At the PET-OMat-S (machine-learned potential) level, Rb$_2$CuBi in Cmcm, no. 63 shows a shear modulus (VRH average) of 5.60 GPa, a VRH-averaged elastic modulus E of 14.81 GPa, a Voigt-Reuss-Hill Poisson ratio ν$_{VRH}$ of 0.322, a polycrystalline longitudinal elastic wave velocity v$_l$ of 2.125 km/s, a polycrystalline transverse sound velocity of 1.090 km/s and an elastic Debye temperature θ$_D$ of 107.1 K.

According to MACE-MPA-0 (machine-learned potential), CoNiAg$_4$ in P4/mmm, no. 123 has a shear modulus (VRH average) of 38.99 GPa, a VRH-averaged elastic modulus E of 104.2 GPa, a second-order elastic constant C$_{11}$ of 184.5 GPa, a second-order elastic constant C$_{12}$ of 55.28 GPa, a second-order elastic constant C$_{13}$ of 89.83 GPa and a second-order elastic constant C$_{33}$ of 120.4 GPa.

According to MACE-MPA-0 (machine-learned potential), TaRu3AlZn in I4/mmm has a shear modulus (VRH average) of 103.4 GPa, a VRH-averaged elastic modulus E of 265.0 GPa, a highest Gamma-point phonon wavenumber of the calculated cell of 288.2 cm-1, a formation energy referenced to the P4/mmm phases of TaRu$_3$Al$_2$ and TaRu$_3$Zn$_2$ of -4.702 meV atom⁻¹, a Voigt-Reuss-Hill Poisson ratio ν$_{VRH}$ of 0.282 and a polycrystalline longitudinal elastic wave velocity v$_l$ of 5.576 km/s.

At the PET-MAD-S 1.6 (machine-learned potential) level, Ga$_4$AlBAs$_6$ in P3m1, no. 156 shows a shear modulus (VRH average) of 45.58 GPa, a VRH-averaged elastic modulus E of 112.8 GPa, a second-order elastic constant C$_{11}$ of 134.2 GPa, a second-order elastic constant C$_{12}$ of 41.01 GPa, a second-order elastic constant C$_{13}$ of 33.67 GPa and a second-order elastic constant C$_{33}$ of 159.2 GPa.

According to PET-MAD-S 1.6 (machine-learned potential), PbTaO3 in Pm-3m has a shear modulus (VRH average) of 76.88 GPa, a VRH-averaged elastic modulus E of 203.9 GPa, a second-order elastic constant C$_{11}$ of 375.8 GPa, a second-order elastic constant C$_{12}$ of 105.4 GPa, a second-order elastic constant C$_{44}$ of 51.69 GPa and a Voigt-Reuss-Hill Poisson ratio ν$_{VRH}$ of 0.326.

At the PBEsol level, Hf$_2$Pt$_2$AlSb in I$\bar{4}$2d, no. 122 shows a shear modulus (VRH average) of 68.21 GPa, a VRH-averaged elastic modulus E of 178.0 GPa, a second-order elastic constant C$_{11}$ of 227.3 GPa, a second-order elastic constant C$_{12}$ of 116.0 GPa and a second-order elastic constant C$_{13}$ of 113.8 GPa.

According to PET-OMat-S (machine-learned potential), NbRuNiAl in I$\bar{4}$m2, no. 119 has a shear modulus (VRH average) of 58.87 GPa, a VRH-averaged elastic modulus E of 160.5 GPa, a second-order elastic constant C$_{11}$ of 235.8 GPa, a second-order elastic constant C$_{12}$ of 163.8 GPa, a second-order elastic constant C$_{13}$ of 180.6 GPa and a second-order elastic constant C$_{33}$ of 243.1 GPa.

At the PET-MAD-S 1.6 (machine-learned potential) level, GaAlBAs$_3$ in C222$_1$, no. 20 shows a shear modulus (VRH average) of 60.07 GPa, a VRH-averaged elastic modulus E of 145.2 GPa, a Voigt-Reuss-Hill Poisson ratio ν$_{VRH}$ of 0.208, a Vickers hardness H$_V$ from an empirical formula of 9.070 GPa, a polycrystalline longitudinal elastic wave velocity v$_l$ of 5.855 km/s and a polycrystalline transverse sound velocity of 3.553 km/s.

According to PBEsol, zirconium(IV) sulfide (ZrS$_2$) in Fd$\bar{3}$m, no. 227 has a shear modulus (VRH average) of 28.19 GPa, a VRH-averaged elastic modulus E of 69.01 GPa, a second-order elastic constant C$_{11}$ of 67.91 GPa, a second-order elastic constant C$_{12}$ of 28.53 GPa and a second-order elastic constant C$_{44}$ of 35.86 GPa.

At the MACE-MPA-0 (machine-learned potential) level, Au$_5$Sn$_2$ in P4/mmm, no. 123 shows a shear modulus (VRH average) of 3.46 GPa, a VRH-averaged elastic modulus E of 10.22 GPa, a second-order elastic constant C$_{11}$ of 84.95 GPa, a second-order elastic constant C$_{12}$ of 77.20 GPa, a second-order elastic constant C$_{13}$ of 78.51 GPa and a second-order elastic constant C$_{33}$ of 88.66 GPa.

According to SevenNet-0 (machine-learned potential), VIrNi in P6$_3$/mmc, no. 194 has a shear modulus (VRH average) of 55.18 GPa, a VRH-averaged elastic modulus E of 152.3 GPa, a second-order elastic constant C$_{11}$ of 285.1 GPa, a second-order elastic constant C$_{12}$ of 193.9 GPa, a second-order elastic constant C$_{13}$ of 124.3 GPa and a second-order elastic constant C$_{33}$ of 464.6 GPa.

At the MACE-MPA-0 (machine-learned potential) level, SnSiSe$_3$ in R$\bar{3}$, no. 148 shows a shear modulus (VRH average) of 16.49 GPa, a VRH-averaged elastic modulus E of 44.72 GPa, a second-order elastic constant C$_{11}$ of 71.48 GPa, a second-order elastic constant C$_{12}$ of 42.48 GPa, a second-order elastic constant C$_{13}$ of 38.73 GPa and a second-order elastic constant C$_{33}$ of 84.03 GPa.